- a-HfO2 (6.7 OH/nm²), reaction acetone → C3H5O* + H* (as an enolate), at a gas pressure of 10 Pa, in a 1.19 nm² simulation cell: transition-state theory on HSE06-D3(BJ)//r2SCAN+rVV10 (remark: r2SCAN+rVV10 missed its lab check on sticking probabilities; a by-product's leaving isn't counted; one patch of a glass that a learned potential made; the product can fall back, so it assumes a further step that takes 1 s; with estimated vibrations) log10 of the net rate per site in s⁻¹ at 150 °C, for this reaction in the absence of competing ones -8.3, log10 of the net rate per site in s⁻¹ at 250 °C, for this reaction in the absence of competing ones -9.6, log10 of the net rate per site in s⁻¹ at 350 °C, for this reaction in the absence of competing ones -10.5, log10 of the net rate per site in s⁻¹ at 450 °C, for this reaction in the absence of competing ones -11.2